DFT results

Calculations on the initial uptake of (1-ethyl-1,4-cyclohexadiene)(ethylbenzene)ruthenium after the inhibitor acetic acid (100 Pa; a layer with a one-molecule gap in each cell wherever it stays) on bare TiN(100) versus amorphous SiO₂ with 4.1 OH per nm² (at 10 Pa precursor) with transition-state theory on optB88-vdW//r²SCAN+rVV10 (no better than guessing on published processes) (remark: r2SCAN+rVV10 missed its lab check on sticking probabilities; first steps on ideal surfaces, not a film's selectivity; one patch of a glass that a learned potential made; the limits are for a further step that takes 1 s or no time; the reference surface relaxed to a lower form; the slab has a lower form; this approach missed its lab check on selectivity; uptake on SiO2 is rough; uptake on TiN(100) is rough) yield a lower limit of log10 of the uptake rate on TiN(100) over that on SiO₂ at 150 °C of -14.7 and an upper limit of the base-10 logarithm of the uptake rate on TiN(100) relative to SiO₂ at 150 °C of -10.0.